Calculated properties

MoFe5Ge2 in P-4m2 | PET-OMat-S (machine-learned potential) | G_H 62.08 GPa | Young's modulus (Voigt–Reuss–Hill average) 161.9 GPa | maximum zone-centre vibrational frequency of the computational cell 326.2 cm⁻¹ | Hill-averaged Poisson ratio 0.304 | longitudinal sound speed in the polycrystalline material 5.076 km/s | polycrystalline transverse sound velocity 2.695 km/s
AlNiCrTi in F-43m | HSE06 | volume per atom 14.0 Å3/atom
Au4Si in I-42m | SG4 | softest optical mode frequency at q = 0 (negative if unstable) 37.62 cm⁻¹
CuZnHf4 in P4/mmm | r²SCAN | c-axis resistivity scaling figure of merit (ρ_0λ) 31.47 10⁻¹⁶ Ω m²
MgZnSSe in P63mc, at 4 GPa | PET-OMat-S (machine-learned potential) | volume per atom 22.0 Å3/atom
PbBa4Te5 in I4/mmm | PET-OMat-S (machine-learned potential) | ΔE_f -1.50 eV per atom
Na2Rb4AsP in P-6m2 | HSE06 | calculated band gap E_g 0.71 eV
NbRu in P4/nmm | LAK | mean density of states in a window of roughly ±0.2 eV centred on E_F 0.792 states/eV per atom | mean Fermi velocity ⟨v_F⟩ 3.552 10⁵ m/s
Sb2Ga3BP6 in Pmm2 | r2SCAN+D4 (remark: doubtful: it includes the strain energy of another functional's geometry) | ΔE_f -0.03 eV per atom
Pb3Cd2S3Se2 in Imm2 | r²SCAN | electron band mass 0.72 mₑ
SrPd2P4 in I4/mmm | PET-OMat-S (machine-learned potential) | c44 32.39 GPa | Hill-averaged Poisson ratio 0.326 | longitudinal sound speed in the polycrystalline material 5.265 km/s | polycrystalline transverse sound velocity 2.674 km/s | elastic-constant Debye temperature T_D 330.5 K
Zr3Ta2HfN6 in P-6m2 | PET-OMat-S (machine-learned potential) | volume per atom 11.5 Å3/atom